{"compound": "Zn3MnS4", "space_group": "P-4m2", "system": "(201) surface", "method": "DFT-r2SCAN", "remark": "may be polar", "surface energy γ [J/m2]": 0.70}
{"compound": "Sc5Bi4Se", "space_group": "R-3m", "method": "DFT-r2SCAN", "heat of formation [eV atom⁻¹]": -1.01}
{"compound": "HgIn2Te2", "space_group": "Ibam", "method": "DFT-HSE06", "calculated electronic band gap [eV]": 0.00}
{"compound": "WSi(110) surface", "space_group": "P213", "method": "DFT-r2SCAN", "surface energy γ [J/m2]": 2.34}
{"compound": "Mg5Rh6Sb", "space_group": "Immm", "method": "DFT-r2SCAN", "rigidity modulus [GPa]": 81, "modulus of elasticity in tension [GPa]": 203}
{"compound": "orthorhombic perovskite LaCrO3", "method": "DFT-HSE06", "calculated smallest direct gap [eV]": 4.44, "measured": "optical gap 3.4 eV (orthorhombic, optical measurement)"}
{"compound": "Ba4FeNbO8", "space_group": "P21/c", "system": "(102) surface", "method": "r²SCAN+U", "remark": "perhaps lowered by a distortion", "surface energy γ [J/m2]": 0.61}
{"compound": "hexagonal antiperovskite Ba3SbN(10-10) surface", "method": "DFT-r2SCAN", "surface energy γ [J/m2]": 0.45}